Calculations on Re substituting for Ta (7-fold site) in Ta3B4 (Immm) (1 in 15) with vdW-DF-cx yield a N(E) within ~0.4 eV of EF of 0.299 states/eV per atom. Calculations on neutral antisite Hf on the Ti sublattice (site 1 of 2) in HfTi2SiO8 (Cmm2, no. 35) (48 atoms per supercell, pure elements as reference) with GGA-PBEsol yield a formation energy of -0.93 eV.